Simulation summary

Calculations on the Ne + Mg system (two neutral atoms in free space) (ΔE = E_pair − ΣE_atom, lowest electronic state identified) with scalar-relativistic ωB97M-V (remark: not checked against measurements) yield a pair interaction energy at an interatomic distance of 0.35 Å of 841.7 eV, a pair interaction energy at an interatomic distance of 0.4 Å of 594.9 eV, a pair interaction energy at an interatomic distance of 0.45 Å of 433.3 eV, a pair interaction energy at an interatomic distance of 0.5 Å of 325.2 eV, a pair interaction energy at an interatomic distance of 0.6 Å of 200.7 eV and a pair interaction energy at an interatomic distance of 0.7 Å of 138.8 eV.
Calculations on a shorted FeCAP made of (001)-oriented Pca21 Hf0.5Zr0.5O2 and W(111) electrodes (film: 8 cation layers, ordered alloy, single domain, electrodes: BCC W strained to film, interfaces: abrupt, polarization reference: cubic fluorite) with RPBE on r2SCAN+rVV10 geometries (remark: the same calculation in HSE06 missed its lab check; the electrode is strained by up to 6.7%) yield an electron injection barrier at the electrode from which the polarization points away of 1.37 eV, a Schottky barrier for electrons Φ_Bn (P toward the contact) of 1.97 eV, a Schottky barrier for holes Φ_Bp (P away from the contact) of 2.81 eV and an E_F − E_V at the interface that the polarisation points towards of 2.21 eV.
With rev-vdW-DF2, we obtain for Ru(CH3C(O)CHC(CH2)O)(acac)(CO)2 adsorbed on Ru(10-15) (acac: acetylacetonate) a shortest ruthenium-ruthenium bond from adsorbate to surface of 2.65 Å, a smallest bond length between C of the adsorbate and Ru of the surface of 2.03 Å, a smallest bond length between O of the adsorbate and Ru of the surface of 1.97 Å, a smallest bond length between H of the adsorbate and Ru of the surface of 1.99 Å, a max. C-C bond length (adsorbate) of 1.52 Å and a longest C-O bond length in the adsorbate of 1.42 Å.
Calculations on an O atom (bonded to 2 In and 1 Ga at 2.04 to 2.16 Å) in non-crystalline In-Ga oxide of metal composition In:Ga = 2:1 (pristine, quenched model 1) with r2SCAN (remark: such values missed their lab check; a learned potential made the glass) yield an oxygen-17 quadrupolar coupling C_Q of 3.86 MHz and an EFG asymmetry parameter η of 0.86.
Calculations on Y3Ni7B2 in P63/mmc (r²SCAN geometry) with PBEsol yield an a-axis ρ₀λ figure of merit in the constant-mean-free-path approximation of 20.7 ×10⁻¹⁶ Ω m², a ρλ along the c axis at constant λ of 19.0 ×10⁻¹⁶ Ω m² and a ρ·λ (constant-MFP model, with ρ taken as 3/Tr σ) of 20.1 ×10⁻¹⁶ Ω m².
Calculations on a surface O atom (bonded to Si, and to Si of the adsorbate; 0.8 Å below the adsorbate-free surface's top heavy atom) beside reacted SiCl4 (split into Cl3Si (on O) and Cl (on Si)) on dried a-SiO2 with strained, exposed Si atoms and 1.4 free OH groups per nm² (surface coverage 0.69 nm⁻²) with r2SCAN on r2SCAN+rVV10 geometries (remark: one small patch, and a learned potential made the glass; the surface is metastable, as it has a lower form; other products may be lower) yield a Bader charge on O in the ground state of -1.61 e and a final-state Bader charge of O, including the core-hole charge of -0.91 e.
With HSE06 ΔSCF on r2SCAN+rVV10 geometries, we obtain for a surface Ga atom (bonded to 3 As, and to Cl of the adsorbate; 0.3 Å below the adsorbate-free surface's top heavy atom) beside reacted HCl (split into Cl (on Ga) and H (on As)) on bare GaAs(110) surface (surface coverage 0.74 nm⁻²) (remark: its lab check passed, but had no case like this; other products may be lower) a ΔE_B(Ga 2p3/2) relative to the substrate line of -0.26 eV.
Calculations on stepped Ir(211) with one Ir atom at a depth of 2.2 Å replaced by Ru with RPBE on rescaled rev-vdW-DF2 geometries (remark: the same calculation in rev-vdW-DF2 missed its lab check on pure metals) yield a formation energy of substitutional Ru on the Ir site (referenced to the elemental solids) of -0.21 eV and a segregation energy ΔE_seg referenced to a like site 4.6 Å beneath the surface (negative values favour this site) of -0.04 eV.